## (101)-oriented α-cristobalite SiO2 with 4.9 single surface silanol groups per square nanometer, etch step (*O)Si(OH)3 + H2O(g) → *OH + Si(OH)4(g) (H2O breaking the last Si-O back bond, with a neighbouring group of the surface as the proton's relay; once the site has reacted with 2 H2O), 1.63 nm² cell
HSE06-D3(BJ)//r²SCAN+rVV10 with a ωB97M-V cluster correction results
remark: r2SCAN+rVV10 missed its lab check on barriers
activation barrier (from the adsorbed state): 1.72 eV
transition-state energy (relative to the separated reactants): 1.06 eV
reverse barrier (from the adsorbed products): 1.45 eV

## H-terminated Si(100)-(2×1), one H per dimer atom, etch step (*Si)2(*SiH)GeF + HF(g) + H2O(g) → (*Si)2GeF2 + *SiH2 + H2O(g) (HF breaking the Ge-Si dimer bond, with H2O as the proton's relay; Ge in place of the reacting Si atom), 1.18 nm² cell
ωB97M-V//r²SCAN+rVV10 results
remark: r2SCAN+rVV10 missed its lab check on barriers
activation barrier (from the adsorbed state): 1.71 eV
transition-state energy (relative to the separated reactants): 0.81 eV
reverse barrier (from the adsorbed products): 1.89 eV